Within r²SCAN, C1 V2 (Pnma) (remark: metallic, and in good metals electrons carry most of the heat) is found to have a bulk-to-shear modulus ratio of 1.84, a compressional wave velocity of 8.50 km/s, a transverse acoustic velocity of 4.77 km/s, a vm of 5.31 km/s, a Debye characteristic temperature of 716 K and a theoretical minimum κL of 2.1 W/(m·K). In experiments on C1 V2 (phase not stated), the Debye temperature is 490 K (calorimetric, low-temperature specific heat).

O8 P2 Ta1 Tl1 (P-3m1) was studied in r²SCAN, where its mean Tl Bader volume equals 31.9 Å3, its mean Ta Bader volume equals 8.8 Å3, its mean P Bader volume equals 2.9 Å3 and its mean O Bader volume equals 16.8 Å3.

As2 Fe2 K2 O9 (Pnma) was studied in r2SCAN+U shifted to the HSE06 gap, where its RI (long-wavelength limit) equals 1.79, its electronic dielectric constant equals 3.20, its refractive index at a wavelength of 589 nm equals 1.84, its birefringence Δn at long wavelengths equals 0.051, its double refraction for 589 nm light equals 0.069 and its Abbe number equals 20.

Within r2SCAN with spin–orbit coupling, KNb3O8 (Pmmn) is found to have a valence-band spin splitting of 0.00 meV, a valence-band spin-splitting constant of 0.00 eV Å, a conduction-band spin splitting of 0.00 meV and a coefficient α of the linear-in-k spin splitting in the conduction band of 0.00 eV Å.

Within r2SCAN+rVV10, Cs1 K1 S3 (Cmc21) is found to have a calculated smallest direct band-gap energy Eg,dir of 1.81 eV.

In2 Te3 (P61) was studied in r2SCAN+rVV10, where its calculated smallest direct band-gap energy Eg,dir equals 1.21 eV and its calculated Eg (with SOC) equals 0.95 eV. In experiments on In2 Te3 (F-43m), the smallest direct gap is 1.14 eV (298 K). In experiments on In2 Te3 (high-temperature, sphalerite, F-43m), the band gap is 1.04 eV (298 K).

Within r2SCAN shifted to the HSE06 gap, KNO3 phase IV (Pnma) is found to have a RI (long-wavelength limit) of 1.57, an electronic dielectric constant of 2.48, a refractive index at a wavelength of 589 nm of 1.59, a birefringence Δn at long wavelengths of 0.174, a double refraction for 589 nm light of 0.186 and an Abbe number of 44. In the lab, it shows a refractive index of 1.335 (at 589 nm, lower of two listed indices) and a size of the birefringence of 0.172 (niter, single crystal, at 589 nm).

Cu1 Pt6 Sn1 (Fm-3m) was studied in r²SCAN, where its nearest-neighbour Pt–Cu distance equals 2.79 Å, its distance between nearest platinum atoms equals 2.79 Å and its nearest-neighbour Pt–Sn distance equals 2.79 Å.

Within r²SCAN, Ca2Ti2O5Se2 (C2/m) is found to have a hole effective mass along the b axis of 1.2 m0 and a hole effective mass along the a axis of 1.3 m0.

N1 Ti3 (R-3c) was studied in r²SCAN, where its ε1 at 633 nm equals 2.1 and its imaginary permittivity ε″ at 633 nm equals 22.

Pt7 Rh1 (Fm-3m) was studied in r²SCAN, where its magnetisation μ0M equals 0.31 T and its spin polarization at the Fermi level equals -12 %.

Within r2SCAN+rVV10, Cs2 S2 Se3 (C2/m) is found to have a volume-normalized absorption cross section of a small nanosphere in water (400–700 nm) of 14 μm²/μm³ and a volume-normalized absorption cross section of a small nanosphere in water (700–1350 nm) of 9.0 μm²/μm³.

Ag2 Br6 Li1 Y1 (R-3) was studied in r2SCAN+rVV10, where its me* (∥ ab) equals 0.35 m0 and its electron effective mass along [001] equals 0.75 m0.

Al1 Zn3 (Pmmm) was studied in r²SCAN, where its interband imaginary permittivity ε″ at 0.5 eV equals 117, its interband imaginary permittivity ε″ at 0.75 eV equals 48, its interband imaginary permittivity ε″ at 1 eV equals 25, its interband imaginary permittivity ε″ at 1.25 eV equals 11, its interband imaginary permittivity ε″ at 1.5 eV equals 6.3 and its interband imaginary permittivity ε″ at 2 eV equals 8.2.

Co1 Cu1 S4 Zr1 (Imma) was studied in r²SCAN, where its nearest-neighbour Cu–S distance equals 2.26 Å, its nearest-neighbour Co–S distance equals 2.34 Å and its nearest-neighbour Zr–S distance equals 2.53 Å.

Nb4 Ti3 V2 (P-1) was studied in r²SCAN, where its mean atomic volume equals 17 A^3/atom.